First-principles data

MS0 gives Mg6SnO8 in Fm-3m, cubic (remark: doubtful: the pseudopotential, basis or grid may have caused an error) a mean electron mass of 0.35 electron masses.

r²SCAN+D3(BJ) gives montroydite (HgO) in Pnma (+1.5% uniaxial strain along [100]) a mean electron mass of 1.31 electron masses.

r²SCAN predicts that AgBC4PN3 in R3m, rhombohedral (uniaxial [11-20] strain of +1.2%) (remark: doubtful) has a mean electron mass of 3.00 electron masses.

rev-vdW-DF2 gives Hf2PtS4Se2 in Cm, monoclinic (remark: doubtful) a mean electron mass of 1.12 electron masses.